DFT results

* Si-centred dangling bond with mixed Si₂O back-bonding near SiO<sub>2</sub> on Si-strained Si<sub>0.75</sub>Ge<sub>0.25</sub>(001), 0.7 Å into the Si0.75Ge0.25 from interface 2, total charge +1, reaction: among the atoms of Si-H + H on an anion, a step that breaks O-H and forms H-H: DFT-HSE06 (remark: one path at one site in one model; the H2 is bound to the site; this method missed its lab check) E<sub>initial</sub> w.r.t. isolated dangling bond (q = 0) + H<sub>2</sub>(g) + hole at the Si<sub>0.75</sub>Ge<sub>0.25</sub> VB edge -0.01 eV, E<sub>final</sub> − [E(isolated DB⁰) + E(H<sub>2</sub>, gas) + E(h⁺ at Si<sub>0.75</sub>Ge<sub>0.25</sub> VBM)] 0.14 eV